The band of the bend of CH bonded to two C and Ru (mixed with the C-C stretch of CH bonded to two C and Ru; the 4th highest in wavenumber of 5 such; one mode per cell) at the reacting site before the step O-Ru(C5H5)* + H2O → O-Ru(OH)* + CpH (earlier: RuCp2 binds at O-H and loses Cp as CpH) on alpha-cristobalite SiO$_2$ (101) surface carrying 4.9 × 10¹⁴ single silanols/cm² (cell area 1.6 nm²) was studied in DFT (PBEsol) (remark: not checked against measurements; rough, from few k-points), where its sum of the two in-plane components of the infrared intensity per cell equals 8.1 km/mol.